First-principles data

compound; symmetry; case; functional; remark; isotropic ¹⁷O hyperfine coupling a [MHz]; axial ¹⁷O hyperfine coupling b (A∥ = a + 2b) [MHz]
o-hafnium oxide; Pca2_1; Zr–Ti defect pair (ZrHf–TiHf), charge +1, spin 1/2, about C1 symmetry, nucleus: O with 1 Ti at 1.88 Å, 1 Hf at 2.22 Å and 1 Zr at 2.51 Å, 2.3 Å from the atom with the most spin; r2SCAN on HSE06 geometries; "a lower, rearranged state exists; the electron may be partly the host's own; in a test radical the isotropic part was over 25% off the all-electron value"; -56.1; -53.8